amorphous SiO2 with 4.1 OH per nm², reaction O-[C5H13O2Si]* + RuCp2 → O-Ru(C5H5)* + [C5H13O2Si]C5H5 (RuCp2 = bis(cyclopentadienyl)ruthenium) at a full inhibitor layer of trimethoxy(propyl)silane (bound by Si(nPr)(OMe)3 + H* → SiC5H13O2* + CH4O; 2.8 per nm²), less one molecule per cell,, 1.45 nm² cell, gas at 10 Pa by transition-state theory on HSE06-D3(BJ)//r2SCAN+rVV10 (remark: not checked against measurements; a higher saddle may lie on the way; from a constrained structure, not a true saddle; one patch of a glass that a learned potential made; the separated products may be too high; the slab has a lower form; with estimated vibrations) => base-10 logarithm of the per-site net rate in s⁻¹ at 150 °C, assuming no competing reactions -40.8, base-10 logarithm of the per-site net rate in s⁻¹ at 250 °C, assuming no competing reactions -33.2, base-10 logarithm of the per-site net rate in s⁻¹ at 350 °C, assuming no competing reactions -28.0